Simulation summary

According to HSE06, Pt3Au2Cu4 in C2/m (remark: doubtful: it includes the strain energy of another functional's geometry) has a formation energy per atom of -0.13 eV atom⁻¹.
According to r2SCAN, Sc8CS4 in R-3m has a formation energy per atom of -1.49 eV atom⁻¹.
At the PBEsol level, MgCr5Te3Se5 in Cm shows a formation energy per atom of -0.39 eV atom⁻¹.
According to WC, Y2ScRh3 in P4/mmm (remark: doubtful: it includes the strain energy of another functional's geometry) has a formation energy per atom of -0.89 eV atom⁻¹.
According to HSE06, Ni4Au2Sn7 in C2/m (remark: doubtful: it includes the strain energy of another functional's geometry) has a formation energy per atom of -0.22 eV atom⁻¹.
At the r2SCAN level, Cu3AgO4 in Fmmm shows a formation energy per atom of -0.58 eV atom⁻¹.
At the TM level, Ba2LiAg3In2Ge2 in Pmm2 (remark: doubtful: it includes the strain energy of another functional's geometry) shows a formation energy per atom of -0.27 eV atom⁻¹.
According to HSE06, Mg2Ge3O8 in C2/m has a formation energy per atom of -2.11 eV atom⁻¹.
At the mBEEF level, Ba2Ag6In in P-3m1 (remark: doubtful: it includes the strain energy of another functional's geometry) shows a formation energy per atom of -0.26 eV atom⁻¹.
At the r2SCAN+D3(BJ)-ATM level, B5PAs3Sb in R3m (remark: doubtful: it includes the strain energy of another functional's geometry) shows a formation energy per atom of -0.03 eV atom⁻¹.
At the rVV10 level, WO2Cl2 in Cc shows a formation energy per atom of -1.80 eV atom⁻¹. In the lab, WO2Cl2 (phase not stated) shows a formation enthalpy of -791 kJ/mol (single crystal).
According to r2SCAN, GdO2 in C2/m has a formation energy per atom of -3.12 eV atom⁻¹.
According to LDA, TaMoO4 in I41md (remark: doubtful: it includes the strain energy of another functional's geometry) has a formation energy per atom of -2.70 eV atom⁻¹.
At the PET-OMat-S (machine-learned potential) level, Co2AgCu2Al5 in Cm shows a formation energy per atom of -0.25 eV atom⁻¹.
At the SCAN+rVV10 level, La3In2 in Immm (remark: doubtful: it includes the strain energy of another functional's geometry) shows a formation energy per atom of -0.61 eV atom⁻¹.
According to MS1, CeSn3S8 in Pm-3m has a formation energy per atom of -0.26 eV atom⁻¹.
According to vdW-DF3-opt2, MgIn2 in C2/c (remark: doubtful: it includes the strain energy of another functional's geometry) has a formation energy per atom of -0.06 eV atom⁻¹.
At the LAK level, Pb2CdSe2Te in P-3m1 (remark: doubtful: it includes the strain energy of another functional's geometry) shows a formation energy per atom of -0.57 eV atom⁻¹.
At the r2SCAN level, Pb4STe3 in C2/m shows a formation energy per atom of -0.53 eV atom⁻¹.
According to r2SCAN, BaZn2Si2O7 in Cmcm has a formation energy per atom of -2.71 eV atom⁻¹.
According to r2SCAN, TiTcCoSn in F-43m has a formation energy per atom of -0.31 eV atom⁻¹.
According to r2SCAN+SOC, Pd6ZnIn5 in C2/m (remark: doubtful: it includes the strain energy of another functional's geometry) has a formation energy per atom of -0.56 eV atom⁻¹.
According to PET-OMAD-S (machine-learned potential), Ba2YS3 in P-3m1 has a formation energy per atom of -2.07 eV atom⁻¹.
According to rVV10, Fe2Ga2S5 in P-3m1 (remark: not the ground state) has a formation energy per atom of -0.52 eV atom⁻¹.